[DFT-r2SCAN] Pb3Sn2STe4 in R3m, rhombohedral, (11-20) surface, 4.4 Å film: VBM depth below vacuum = 4.88 eV
[DFT-HSE06] ScInZnSe3 in Cmcm, orthorhombic, (110) surface, 3.7 Å film: VBM depth below vacuum = 5.41 eV